Simulation summary

- Mo4SSe6Te (space group Pm), +3% uniaxial strain along [010]: DFT-LDA energy relative to the unstrained cell 9.141 meV/atom, uniaxial stress, positive in tension 4.763 GPa
- Ba2ZrTiO6 (space group Fm-3m), -2% biaxial strain in the (001) plane: PET-OMat-S (machine-learned potential) energy relative to the unstrained cell 11.59 meV/atom, mean in-plane stress, positive in tension -6.845 GPa
- InGaSe2 (space group R3m), +2% biaxial strain in the (0001) plane: PBE+D3(BJ) energy relative to the unstrained cell 5.309 meV/atom, mean in-plane stress, positive in tension 1.638 GPa
- ScGaAl2N4 (scandium gallium aluminum nitride) (space group Cm), +2.4% (010) biaxial strain: MACE-MPA-0 (machine-learned potential) energy relative to the unstrained cell 12.94 meV/atom, mean in-plane stress, positive in tension 7.210 GPa
- Ti3MoN2 (titanium molybdenum nitride) (space group Imm2), -1% (100) biaxial strain: GGA-PBEsol energy relative to the unstrained cell 2.304 meV/atom, mean in-plane stress, positive in tension -2.997 GPa
- SnSi3C2Ge2 (space group Pmm2), +3% biaxial (001) strain at constant perpendicular cell length: MACE-MPA-0 (machine-learned potential) (remark: doubtful: it relaxed to a cell whose proportions differ from the given one's by over 8%) energy relative to the unstrained cell 14.79 meV/atom, mean in-plane stress, positive in tension 4.394 GPa
- 4H-GeC, +2% (0001) biaxial strain: MACE-MPA-0 (machine-learned potential) energy relative to the unstrained cell 13.39 meV/atom, mean in-plane stress, positive in tension 8.480 GPa
- As4Se3S3, nanosheet, uniaxial strain of +2% parallel to the shortest primitive vector, no Poisson relaxation: GGA-PBE energy relative to the unstrained cell -0.003 meV/atom, uniaxial stress, positive in tension 0.117 N/m
- Ba2SrTi3O9 (barium strontium titanium oxide) (space group P4/mmm), [001] axis strained uniaxially by +1%: rigid-ion Morse (force field) energy relative to the unstrained cell 0.533 meV/atom, uniaxial stress, positive in tension 1.360 GPa
- PdNiSi2 (palladium nickel silicide) (space group Pmn21), -3% biaxial (100) strain at constant perpendicular cell length: PET-MAD-S 1.6 (machine-learned potential) energy relative to the unstrained cell 29.80 meV/atom, mean in-plane stress, positive in tension -12.53 GPa
- elpasolite (K2NaAlF6), +2% biaxial (111) strain at constant perpendicular cell length: GGA-PBE energy relative to the unstrained cell 3.495 meV/atom, mean in-plane stress, positive in tension 1.835 GPa
- MoW3S8 (molybdenum tungsten sulfide) (space group Imm2), -2% (010) biaxial strain: GFN1-xTB (tight binding) energy relative to the unstrained cell 10.02 meV/atom, mean in-plane stress, positive in tension -4.825 GPa
- Hf2Ti3CN4 (space group C2/m), +3% biaxial (100) strain at constant perpendicular cell length: PET-OMat-S (machine-learned potential) energy relative to the unstrained cell 35.19 meV/atom, mean in-plane stress, positive in tension 16.20 GPa
- ZrO2 (zirconium oxide) (space group P42/nmc), -1.5% (110) biaxial strain: GGA-PBE energy relative to the unstrained cell 6.590 meV/atom, mean in-plane stress, positive in tension -5.953 GPa
- Bi2Sb4SeTe8 (space group Cm), +1.5% (100) biaxial strain: PBE+D3(BJ) energy relative to the unstrained cell 2.274 meV/atom, mean in-plane stress, positive in tension 0.757 GPa
- MnP-type PtSi, +1% (001) biaxial strain: PET-OMAD-S (machine-learned potential) energy relative to the unstrained cell 2.521 meV/atom, mean in-plane stress, positive in tension 2.673 GPa